trigonal LuTiNb26V26C54 in P-3m1 by GGA-PBEsol => cell volume per atom 10.0 Å^3/atom
trigonal Al8CO4N4 in P3 by r²SCAN => cell volume per atom 11.2 Å^3/atom
Cu2InAlSe4 in I-4 by HSE => cell volume per atom 23.4 Å^3/atom
tetragonal Nd2CoO4 in I4/mmm by HSE => cell volume per atom 13.8 Å^3/atom